Simulation summary

PtLa2Te in R-3m, rhombohedral by HSE06 => density of states within about 0.2 eV of the Fermi energy 0.393 states/eV per atom, mean magnitude of the group velocity on the Fermi surface 2.893 10⁵ m/s, Hill-averaged shear modulus GH 22.55 GPa, Young's modulus (Voigt–Reuss–Hill average) 60.24 GPa, elastic stiffness constant C11 90.55 GPa, elastic stiffness constant C12 40.47 GPa
Rh2Ni3 in Immm, -1.5% biaxial strain in the (100) plane, other dimensions held by r2SCAN+rVV10 => density of states within about 0.2 eV of the Fermi energy 0.964 states/eV per atom, spin polarization near EF -61.87 %, largest atomic spin magnetic moment 0.941 μB